formula  space group  system  method  remark  result
HfZrO4  P21/m  (010) surface, 3.6 Å film  PBE  -  ionization energy 5.91 eV
B2 MgAu  Pm-3m  (110) surface, 6.9 Å film  PBEsol  -  electron work function 4.13 eV
NiPdSi  F-43m  (110) surface, 9.8 Å film  PBEsol  doubtful: it includes the strain energy of another functional's geometry  surface energy 1.53 J/m²
NiAgCu2  P3m1  -  r2SCAN  -  lattice parameter a 2.633 angstrom; cell parameter along the c axis 8.491 angstrom; ρ 9.562 g/cm^3; average nearest-neighbor distance 2.523 angstrom; mean bond length at the Ni site for 12-fold coordination 2.612 angstrom
wurtzite CdTe  P63mc  (10-10) surface, 12.1 Å film  r2SCAN  -  surface energy 0.24 J/m²
CdZn2S3  R3  -  PBE  -  lattice parameter a 6.849 angstrom; cell parameter along the c axis 19.47 angstrom
LiCa  P4/mmm  -  PBEsol  -  cell volume per atom 30.6 A^3/atom
AlInAsSb(11-20) slab  R3m  6.5-Å-thick slab  optB88-vdW  -  calculated energy gap 0.16 eV
Fe<sub>2</sub>RbAs<sub>2</sub>  I4/mmm  -  PBEsol  -  formation enthalpy -0.30 eV/atom
CoMnV<sub>2</sub>Sb<sub>2</sub>  R3m  -  PBE  -  lattice parameter a 4.136 angstrom; cell parameter along the c axis 19.93 angstrom; ρ 7.747 g/cm^3; average nearest-neighbor distance 2.471 angstrom; shortest interatomic contact 2.377 angstrom
Sb4S3Se3  Pmn21  sheet, 2 layers  PBE+D3(BJ)  -  CBM effective mass 0.24 m0
ScNbInC  P-6m2  -  PBEsol  -  density of states N(E) averaged over approximately E<sub>F</sub> ± 0.4 eV 0.399 states/eV per atom
LaGdO<sub>3</sub>(11-20) slab  P3m1  7.6-Å-thick slab  PBEsol  -  EA 1.39 eV
OsBe<sub>3</sub>Mn<sub>4</sub>Ti<sub>8</sub>  Pm-3m  neutral beryllium on the manganese site (Be<sub>Mn</sub>) (site 1 of 2), periodic cell with 32 atoms  r2SCAN  -  density of states N(E) averaged over approximately E<sub>F</sub> ± 0.4 eV 0.604 states/eV per atom
Sn<sub>2</sub>VS<sub>3</sub>Se<sub>3</sub>  Cm  two-dimensional (2D) nanosheet, 2 layers thick  LDA  -  calculated energy gap 0.00 eV
BeZrSi  Cmcm  neutral beryllium on the silicon site (Be<sub>Si</sub>), biaxially strained by +0.75% in the (10-10) plane (ordered-cell indices), supercell of 24 atoms, chemical potentials of the pure elements  SCAN  doubtful: it includes the strain energy of another functional's geometry  formation energy 1.36 eV